compound, space group, method, enthalpy of mixing ΔH_mix from the F-43m end members AlP and GaP [meV per atom]
ordered Al0.5Ga0.5P, "P-4m2, No. 115", GFN1-xTB (tight binding), -46.26
ordered Al0.75Ga0.25P, "P-43m, No. 215", GFN1-xTB (tight binding), -35.37